Crystal; Symmetry; Case; Functional; Result
hexagonal Hf3V2Ge3; P63/mcm, No. 193; -; HSE12s; DOS near EF (about ±0.4 eV) 0.409 states/eV per atom
hexagonal Hf3Zr3CoIn2; P-62m, No. 189; -; BEEF-vdW; "DOS near EF (about ±0.4 eV) 1.071 states/eV per atom; mixing energy relative to Zr6CoIn2 and Hf6CoIn2 in the P-62m structure 24.79 meV atom⁻¹"
trigonal Co5Ag3; P3m1, No. 156; -; r²SCAN+SOC; "DOS near EF (about ±0.4 eV) 0.727 states/eV per atom; highest spin moment of any atom 2.035 Bohr magnetons; largest absolute orbital contribution to an atom's magnetic moment 0.105 Bohr magnetons"
Cu3P; P63cm; neutral Cu vacancy (site 4 of 4), 24-atom cell; DFT-PBEsol; DOS near EF (about ±0.4 eV) 0.179 states/eV per atom
tetragonal Mg2BeRh5B2; P4/mbm, No. 127; C replacing B (C_B), 1/8 substitution; DFT-PBEsol; DOS near EF (about ±0.4 eV) 0.339 states/eV per atom
monoclinic V5Se2S2; C2/m, No. 12; neutral S on the Se site (S_Se), 27-atom supercell; DFT-HSE06; DOS near EF (about ±0.4 eV) 0.445 states/eV per atom
orthorhombic Pt3AgCu2Al2; Pmmm, No. 47; neutral Cu on the Al site (Cu_Al), 32-atom supercell; r²SCAN+D3(BJ)+SOC; DOS near EF (about ±0.4 eV) 0.238 states/eV per atom
tetragonal CaPtZnAl2; I4mm, No. 107; Mg replacing Zn (Mg_Zn), 1/9 substitution; optPBE-vdW; DOS near EF (about ±0.4 eV) 0.489 states/eV per atom